DFT results

Calculations on a Si atom (in Cl2Si; bonded to 2 Cl, and to N and Si of the surface) of reacted SiCl2 (turned into Cl2H2NSi (with NH2 from the slab, on Si)) on (0001) surface of β-Si3N4 with NH2 and NH coverages of 6.0 and 6.0 nm⁻² (0.67 nm⁻² coverage) with r²SCAN+rVV10 (remark: other products may be lower) yield a shortest bond length Si-Cl of 2.09 Å, a longest bond length Si-Cl of 2.12 Å, a bond length Si-N (to the surface) of 1.71 Å, a bond length Si-Si (to the surface) of 2.38 Å and a height above the adsorbate-free surface's top heavy atom of 0.7 Å.